DFT results

## methylated a-SiO₂ (SiOCH model) with 2.8 Si-CH₃ and 1.4 OH per nm², reaction O-H* + Ru(EtCp)2 → O-Ru(EtCp)* + EtCpH (Ru(EtCp)2 = bis(ethylcyclopentadienyl)ruthenium) at a full inhibitor layer of butyl(dimethylamino)dimethylsilane (bound by SiMe2(nBu)(NMe2) + H* → SiC6H15* + C2H7N; 0.7 per nm²), in-plane cell area 1.45 nm², pressure of the gas 10 Pa
transition-state theory on optB88-vdW//r2SCAN+rVV10 results
remark: not checked against measurements; one patch of a glass that a learned potential made; the slab may have a lower form; with estimated vibrations
log10 of the net rate per site in s⁻¹, ignoring competing reactions (150 °C): -24.1
log10 of the net rate per site in s⁻¹, ignoring competing reactions (250 °C): -18.9
log10 of the net rate per site in s⁻¹, ignoring competing reactions (350 °C): -15.2